{"compound": "gaseous Ga(NMe2)2⁺", "system": "singlet, cation of: bis(dimethylamido)gallium", "method": "ωB97X-D3(BJ)", "zero-point energy [eV]": 4.514}
{"compound": "gaseous InF2I⁺", "system": "doublet, cation of: difluoroiodoindium", "method": "ωB97X-D3(BJ)", "zero-point energy [eV]": 0.112}
{"compound": "gaseous Zn(NMe2)", "system": "name: (dimethylamido)zinc", "method": "ωB97X-D3(BJ)", "zero-point energy [eV]": 2.202}
{"compound": "gaseous P(vinyl)⁺", "system": "doublet, rearranged, cation of: vinylphosphorus", "method": "ωB97X-D3(BJ)", "zero-point energy [eV]": 1.138, "lowest harmonic wavenumber [cm-1]": 180, "highest harmonic wavenumber [cm-1]": 3251}
{"compound": "gaseous CHF2CF2CHF2⁻", "system": "doublet, in loosely held pieces, anion of: 1,1,2,2,3,3-hexafluoropropane", "method": "ωB97X-D3(BJ)", "remark": "the ion is at best metastable", "zero-point energy [eV]": 1.428}
{"compound": "gaseous GaMe(O2CH)", "system": "name: (formato)(methyl)gallium", "method": "ωB97X-D3(BJ)", "zero-point energy [eV]": 1.618}
{"compound": "gaseous C2H5Cl⁻", "system": "doublet, in loosely held pieces, anion of: chloroethane", "method": "ωB97X-D3(BJ)", "zero-point energy [eV]": 1.641, "lowest harmonic wavenumber [cm-1]": 57, "highest harmonic wavenumber [cm-1]": 3242}
{"compound": "gaseous IrMe⁻", "system": "doublet, anion of: methyliridium", "method": "ωB97X-D3(BJ)", "zero-point energy [eV]": 0.912, "lowest harmonic wavenumber [cm-1]": 461, "highest harmonic wavenumber [cm-1]": 2977}
{"compound": "gaseous TiH4⁺", "system": "doublet, rearranged, cation of: titanium tetrahydride", "method": "ωB97X-D3(BJ)", "zero-point energy [eV]": 0.780, "lowest harmonic wavenumber [cm-1]": 470, "highest harmonic wavenumber [cm-1]": 3352}
{"compound": "gaseous PO", "system": "name: phosphorus monoxide", "method": "ωB97X-D3(BJ)", "zero-point energy [eV]": 0.081, "harmonic wavenumber [cm-1]": 1309}
{"compound": "gaseous InMe(OSiMe3)⁺", "system": "singlet, cation of: methyl(trimethylsiloxo)indium", "method": "ωB97X-D3(BJ)", "zero-point energy [eV]": 4.137}
{"compound": "gaseous InMe(nBu)⁺", "system": "singlet, cation of: butyl(methyl)indium", "method": "ωB97X-D3(BJ)", "zero-point energy [eV]": 4.329}